First-principles data

crystal & symmetry & system & functional & remark & result \\
\hline
hydrogen-passivated Si₀.₅Ge₀.₅(100)-2×1 surface (one H on each dimer atom) & - & surface Si atom (bonded to H, Si and Ge, and to Cl of the adsorbate; level with the adsorbate-free surface's top heavy atom) beside reacted Cl2 (split into Cl (on Ge) and Cl (on Si)), coverage 0.82 × 10¹⁴ cm⁻² & r2SCAN on r2SCAN+rVV10 geometries & one random arrangement of the alloy; other products may be lower & ground-state q_Bader(Si) 1.36 e; QTAIM charge of Si in the presence of the core hole, including the hole's charge 0.44 e \\
TiI(a) → Ti(a) + I(a) dissociation step on the Al-terminated Al₃Ti(110) facet & - & - & harmonic transition-state theory on r2SCAN+rVV10//rev-vdW-DF2 & the same calculation in rev-vdW-DF2 missed its lab check on barriers & decadic logarithm of the forward rate coefficient in s⁻¹ at 200 °C 2.0; decadic logarithm of the forward rate coefficient in s⁻¹ at 300 °C 3.8; decadic logarithm of the forward rate coefficient in s⁻¹ at 400 °C 5.1; log10 of the backward rate constant in site⁻¹ s⁻¹ at 300 °C and unit coverages 11.1 \\
a 5-layer stack of BN in Ab Bc Ab Ba Ab stacking & - & sites lettered from the bottom, anions in capitals & rev-vdW-DF2 & not checked against measurements & valence band maximum with respect to the top-surface vacuum level -6.036 eV; conduction-band minimum (CBM) measured from the upper-surface vacuum level -1.778 eV \\
a-In–Ga–Zn–O with cation ratio In:Ga:Zn = 1:1:2 & - & O atom (bonded to 1 In and 3 Zn; 2.69 Å from the defect) at interstitial H (charge -1; as H on metal; nearest metals In at 1.8 Å, In at 2.0 Å, In at 2.9 Å, Zn at 3.0 Å and Zn at 3.0 Å) & HSE06 on r2SCAN geometries & such values missed their lab check; a learned potential made the glass; usually not the lowest form at this charge; includes a lasting rearrangement of the glass & ¹⁷O quadrupole coupling constant (C_Q) 2.12 MHz \\
wurtzite GaN & P63mc & Al on Ga's site next to interstitial N, charge +1, spin 1, about Cs symmetry, nucleus: Ga with 4 N at 1.92 to 1.95 Å, 5.44 Å from the atom with the most spin, mean of 2 alike & HSE06 & the isotropic part lacks core polarization & A_iso(⁶⁹Ga) 6.36 MHz; anisotropic part (A∥ − a_iso)/2 of the ⁶⁹Ga hyperfine interaction 0.87 MHz \\
the gas-phase silylation SiCl(CH3)3 + SiH4 → CH3Si(CH3)2SiH3 + HCl & - & - & PBE0-D3(BJ)//ωB97X-D3(BJ) & not checked against measurements & activation enthalpy at 298 K relative to the separated reactants on the singlet surface 226.3 kJ mol⁻¹ \\
clean tungsten (110) surface & - & reaction MoCl5 → MoCl4* + Cl* at a full inhibitor layer of thiophene (bound by thiophene → C4H4S*; 2.7 per nm²), A = 1.48 nm² per cell & rev-vdW-DF2//r2SCAN+rVV10 & not checked against measurements & reaction energy from the separated reactants to the adsorbed products -1.58 eV \\
orthorhombic platinum dibismuthide & - & r2SCAN-optimized geometry with lattice parameters a < b < c & LAK & without dispersion, so weakly bound layers or chains may lie too far apart & ballistic-limit conductance per cross-sectional area, current crossing the (001) plane 0.170 ×10¹⁵ S/m²; ballistic-limit conductance per cross-sectional area, current crossing the (100) plane 0.162 ×10¹⁵ S/m²; ballistic-limit conductance per cross-sectional area, current crossing the (010) plane 0.170 ×10¹⁵ S/m²; ballistic-limit conductance per cross-sectional area, current crossing the (110) plane 0.161 ×10¹⁵ S/m²; ballistic-limit conductance per cross-sectional area, current crossing the (101) plane 0.167 ×10¹⁵ S/m²; ballistic-limit conductance per cross-sectional area, current crossing the (011) plane 0.175 ×10¹⁵ S/m² \\
CH2C adsorbed on Al/Co-terminated CoAl(110) & - & - & RPBE//rev-vdW-DF2 & the same calculation in rev-vdW-DF2 missed its lab check & formation energy relative to CH₄(g) and H₂(g) 2.39 eV \\
Zr5InPb3 & P63/mcm & r2SCAN structure & HSE06 & - & mean Fermi velocity v_F 4.10 ×10⁵ m/s \\
gaseous OsO2Cl⁺ & - & singlet, cation of: chlorodioxoosmium & ωB97X-D3(BJ) & - & Hirshfeld charge on Os 0.88 e; Hirshfeld partial charge on each oxygen atom -0.05 e; Hirshfeld charge on Cl 0.21 e \\
unsupported 6-cation-layer (001) slab cleaved from ferroelectric o-Hf₀.₅Zr₀.₅O₂ (Pca21) & - & polar c axis, alternating Hf and Zr planes, 4 H₂O adsorbed on each surface per 26 Å² cell, surfaces labeled by the as-cut polarization & r2SCAN+rVV10 & not checked against measurements; the film left that phase as it relaxed, and what it became depends on the search & slab energy in excess of the bulk crystal and free H₂O at 0 K, divided by the total area of both surfaces -1.020 J/m²; E_form from bulk monoclinic P21/c and free molecular H₂O at 0 K -241.3 meV per cation \\
clean (100) surface of TiN & - & reaction MoO2Br2 → MoO2Br* + Br*, A = 1.16 nm² per cell & rev-vdW-DF2//r2SCAN+rVV10 & not checked against measurements & reaction energy from the separated reactants to the adsorbed products -3.59 eV \\
α-aluminium fluoride & R-3c, No. 167 & point defect B_Al & HSE06 & - & nearest-neighbour distance d_NN of B (neighbour: F), charge +2 1.39 Å; B dopant offset from the lattice site at q = +2 0.70 Å; nearest-neighbour distance d_NN of B (neighbour: F), charge +1 1.37 Å; B dopant offset from the lattice site at q = +1 0.63 Å; nearest-neighbour distance d_NN of B (neighbour: F), charge 0 1.38 Å; B dopant offset from the lattice site at q = 0 0.57 Å \\
SiH3(NMe2) adsorbed on fluorinated wurtzite ZnO(10-10), with 11.9 F per nm² & - & coverage 0.75 per nm², reacted: split into SiC2H8N (on O) and H (on Zn), 1 Si-H bond opened & RPBE-D3//r2SCAN+rVV10 & not checked against measurements; the surface is metastable, as it has a lower form; other products may be lower & reactive adsorption energy from the gas (negative if exothermic) -1.20 eV \\
heavily scandium-doped β-Ga₂O₃ (C2/m) with dopants occupying 8.33% of the gallium sites (3.2×10²¹ atoms/cm³) & - & ordered array of neutral impurities, 6 nearest-neighbor O, pure host's r2SCAN lattice, spin-orbit coupling neglected & LAK on r2SCAN geometries & not checked against measurements & mean position above E_v of the Sc d level in the conduction band 6.13 eV; lower edge of the Sc d level in the conduction band relative to the VBM 5.70 eV; high-energy edge of the scandium d level in the conduction band, measured from the top of the valence band 6.58 eV; electron occupancy of the resonant Sc d level in the CB 0.0 %; Sc contribution to the Sc d-derived level in the conduction band 76 % \\
tetragonal Hf₀.₇₅Zr₀.₂₅O₂ (P42/nmc) & - & fully relaxed, single Hf₂₄Zr₈O₆₄ SQS & PBEsol & - & calculated bandgap 4.37 eV \\
clean ruthenium (0001) surface & - & reaction Ta(NMe2)5 → C10H29N5Ta* + H* (by C-H scission; Ta(NMe2)5 = pentakis(dimethylamido)tantalum) at a full inhibitor layer of (dimethylamino)trimethylsilane (bound by SiMe3(NMe2) → SiC5H14N* + ½ H2; 1.9 per nm²), A = 1.57 nm² per cell & rev-vdW-DF2//r2SCAN+rVV10 & not checked against measurements; the inhibitors move aside, over an unknown barrier & reaction energy from the separated reactants to the adsorbed products 0.39 eV \\
hydrogenated amorphous silicon (a-Si:H) containing 10% hydrogen (H₁₂Si₁₀₈ supercell) & - & reaction Si-Si + NH3 → Si-NH2 + H-Si of one molecule with one Si-Si bond, at one 2.45 Å bond picked for a low product, with the attacked Si bonded to 1 H and 3 Si, and the leaving Si to 4 Si at angles of 109°, 119° and 122° to the bond, in the product & r2SCAN+rVV10 & a learned potential made the glass & Bader charge on Si at the site of attack 1.57 e; partial charge (Bader) on the leaving Si 0.63 e; QTAIM charge of the molecule's N atom -1.62 e; partial charge (Bader) on the transferred H -0.64 e \\
Si(100)-(2×1):F with one F on each dimer atom & - & etch step (*Si)2GeF2 + HF(g) → (*Si)GeF3 + *SiH (HF breaking the Ge-Si back bond; once the site has reacted with 1 F2; Ge in place of the reacting Si atom), surface area of 1.18 nm² per cell & RPBE//r2SCAN+rVV10 & not checked against measurements & adsorption energy before reaction (negative if bound) 0.08 eV; reaction energy relative to the separated reactants 0.18 eV \\
aqueous equilibrium [MoO(O2)2(OH)]⁻ + H2O2 ⇌ [MoO(HO2)(O2)2(H2O)]⁻ & - & ligand, in any protonation state: peroxide & ωB97M-V/SMD//B3LYP-D4 with no outer waters & not checked against measurements, and ωB97M-V/SMD's mean absolute error on binding constants is 8.1 log units & log K at 25 °C -1.2; Δ_rG° at 25 °C 6.7 kJ mol⁻¹ \\
CoCp(CO)2 adsorbed on fluorinated monoclinic HfO2(001), with 7.6 bridging F per nm² & - & molecularly adsorbed at 0.95 per nm² & r2SCAN+rVV10 & one of several forms of this termination; the surface is metastable, as it has a lower form & slab deformation energy 0.21 eV; molecular deformation energy on adsorption 0.06 eV; interaction energy of the deformed adsorbate and surface -1.35 eV; change in nonlocal dispersion energy on adsorption -0.51 eV \\
dissociation step *Al(CH₃)₂ → *Al(CH₃) + *CH₃ on the (211) facet of Rh & - & - & harmonic transition-state theory on r2SCAN+rVV10//rev-vdW-DF2 & the same calculation in rev-vdW-DF2 missed its lab check on barriers; the slab's lower magnetic state isn't used & decadic logarithm of the forward rate coefficient in s⁻¹ at 200 °C 12.3; decadic logarithm of the forward rate coefficient in s⁻¹ at 300 °C 12.4; decadic logarithm of the forward rate coefficient in s⁻¹ at 400 °C 12.5; log10 of the backward rate constant in site⁻¹ s⁻¹ at 300 °C and unit coverages 5.6 \\
gaseous SiClBr2I & - & name: dibromochloroiodosilane & B2GP-PLYP-D3(BJ)//ωB97X-D3(BJ) & - & vertical ionisation energy (VIE) 9.95 eV; adiabatic IP 9.68 eV \\